## W(110) (clean surface), reaction [C5H7O2]* + AlMe2(OiPr) → Me* + [C5H7O2]AlMe(OiPr)* (AlMe2(OiPr) = isopropoxodimethylaluminium) at a full inhibitor layer of acetylacetone (enol) (bound by Hacac → C5H7O2* + ½ H2; 2.7 per nm²), supercell area of 1.48 nm²
r²SCAN+rVV10 results
remark: not checked against measurements; from a constrained structure, not a true saddle
transition-state energy (relative to the separated reactants): 0.25 eV
activation barrier (from the adsorbed state): 0.85 eV

## a-Al2O3 with an OH site density of 7.2 sites/nm², reaction Mo(MeCp)(CO)2(NO) → Mo(MeCp)(CO)(NO)* + CO (Mo(MeCp)(CO)2(NO) = dicarbonyl(methylcyclopentadienyl)(nitrosyl)molybdenum) at a full inhibitor layer of acetic acid (bound by AcOH + OH* → C2H3O2* + H2O; 5.4 per nm²), less one molecule per cell,, supercell area of 1.11 nm²
optB88-vdW//r²SCAN+rVV10 results
remark: not checked against measurements; one patch of a glass that a learned potential made; the reference layer relaxed to a lower form; the slab has a lower form
transition-state energy (relative to the separated reactants): 1.92 eV
activation barrier (from the adsorbed state): 3.06 eV
shift of the transition-state energy by the inhibitor (inhibited less uninhibited surface, each at its best site): 1.88 eV
reaction energy (from the separated reactants to the adsorbed products): 0.96 eV
reaction energy (from the separated reactants to the separated products): 1.20 eV

## Mo(110) (clean surface), reaction [C6H17N2Si]* + Mo(C6H6)2 → [C6H17N2Si]Mo(C6H6)* + C6H6 at a full inhibitor layer of bis(dimethylamino)dimethylsilane (bound by SiMe2(NMe2)2 → SiC6H17N2* + ½ H2; 2.0 per nm²), supercell area of 1.54 nm²
rev-vdW-DF2//r²SCAN+rVV10 results
remark: not checked against measurements; a spectator ligand has slipped on or left its metal; a structure isn't fully relaxed; from a constrained structure, not a true saddle
transition-state energy (relative to the separated reactants): 2.03 eV

## a-HfO2 with an OH site density of 6.7 sites/nm², reaction O-[C4H12NSi]* + HfCp2Me2 → O-Hf(C5H5)2Me* + [C4H12NSi]Me (HfCp2Me2 = bis(cyclopentadienyl)dimethylhafnium) at a full inhibitor layer of bis(dimethylamino)dimethylsilane (bound by SiMe2(NMe2)2 + H* → SiC4H12N* + C2H7N; 1.7 per nm²), supercell area of 1.19 nm²
ωB97M-V//r²SCAN+rVV10 results
remark: not checked against measurements; a higher saddle may lie on the way; from a constrained structure, not a true saddle; one patch of a glass that a learned potential made
transition-state energy (relative to the separated reactants): 2.55 eV
activation barrier (from the adsorbed state): 3.31 eV

## hydroxylated monoclinic ZrO2 (-111) surface with a bridging OH density of 4.5 nm⁻², reaction O-H* + Hf(NMe2)4 → O-Hf(NMe2)3* + HNMe2 (Hf(NMe2)4 = tetrakis(dimethylamido)hafnium), supercell area of 1.33 nm²
r²SCAN+rVV10 results
remark: this method missed its lab check on barriers
transition-state energy (relative to the separated reactants): -2.47 eV

## clean TiN(100), reaction RuCp2 → C10H9Ru* + H* (by C-H scission, on the surface's metal atoms; RuCp2 = bis(cyclopentadienyl)ruthenium) at a full inhibitor layer of butanethiol (bound by BuSH → C4H9S* + ½ H2; 5.6 per nm²), less one molecule per cell,, supercell area of 1.78 nm²
r²SCAN+rVV10 results
remark: not checked against measurements; from a constrained structure, not a true saddle; the reference layer relaxed to a lower form
transition-state energy (relative to the separated reactants): 3.59 eV
activation barrier (from the adsorbed state): 4.13 eV
shift of the transition-state energy by the inhibitor (inhibited less uninhibited surface, each at its best site): 2.85 eV

## amorphous SiO2 with 4.1 OH per nm², reaction O-H* + Ti(NMe2)4 → O-Ti(NMe2)3* + HNMe2 (Ti(NMe2)4 = tetrakis(dimethylamido)titanium) at a full inhibitor layer of bis(dimethylamino)dimethylsilane (bound by SiMe2(NMe2)2 + H* → SiC4H12N* + C2H7N; 2.1 per nm²), less one molecule per cell,, 1.45 nm² cell
rev-vdW-DF2//r²SCAN+rVV10 results
remark: not checked against measurements; one patch of a glass that a learned potential made; the reference layer relaxed to a lower form; the slab has a lower form
transition-state energy (relative to the separated reactants): -0.56 eV
activation barrier (from the adsorbed state): 0.09 eV
shift of the transition-state energy by the inhibitor (inhibited less uninhibited surface, each at its best site): 0.64 eV
reaction energy (from the separated reactants to the adsorbed products): -1.26 eV
reaction energy (from the separated reactants to the separated products): -1.07 eV

## hydrogenated amorphous silicon carbide (SiC:H) with 42% H (modelled as Si40C44H60), reaction Si-C + HF → Si-F + H-C of one molecule with one Si-C bond, at one 1.9 Å bond picked for a low transition state, with the attacked Si bonded to 4 C, and the leaving C to 4 Si at angles of 84°, 104° and 136° to the bond
r²SCAN+rVV10 results
remark: barely checked against measurements; the glass is a bond-switching model; probably about 0.2 eV too low, to judge by coupled cluster on molecules
transition-state energy (relative to the free gas and the empty glass): 0.54 eV
activation barrier (from the molecule's lowest state beside the bond): 1.04 eV